Simulation summary

pristine RuAl (110) facet, surface Ru atom (bonded to H, 6 Al and 4 Ru; 0.1 Å above the adsorbate-free surface's top heavy atom; one of 2 alike) beside adsorbed atomic H, 1.00 nm⁻² coverage; RPBE ΔSCF on r2SCAN+rVV10 geometries (remark: its lab check passed, but had no case like this); Ru 3d5/2 relative binding energy (substrate line set to zero): -0.05 eV